With DFT (r2SCAN), we obtain for ordered Si₀.₄₃₇₅Ge₀.₅₆₂₅ (space group No. 156) (remark: without LO-TO splitting) a highest phonon wavenumber at q = 0 (without LO–TO splitting) of 485 cm-1.
Calculations on InAl₃BAs₅ (space group No. 160) with GFN1-xTB (tight binding) yield an average volume per atom of 21 Å³/atom.
Calculations on Ti₂CoAl₂ (space group No. 107) with DFT (r2SCAN) yield a density of states within about 0.4 eV of the Fermi energy of 0.751 states/eV per atom.
Calculations on Zr₃SSe₅ (space group No. 156) (under biaxial strain of +1% in the (0001) plane) with PET-OMat-S+D3(BJ) (machine-learned potential) yield a lowest zone-centre optic mode frequency (negative when imaginary) of 26.98 cm-1.